First-principles data

- reaction Ru(PhEt)(chd)* → Ru(chd)* + PhEt* on Ru(0001) precovered with 7.5 O per nm², 1.59 nm² cell, PhEt: ethylbenzene, chd: 1,3-cyclohexadiene: harmonic transition-state theory on r²SCAN+rVV10//rev-vdW-DF2 (remark: the same calculation in rev-vdW-DF2 missed its lab check on clean surfaces' barriers; any barrier to entering the layer is left out; may be too fast, as any rise to the separated fragments isn't counted) common logarithm of the reaction probability per surface collision from the gas phase at 300 °C, layer blocking not included -3.5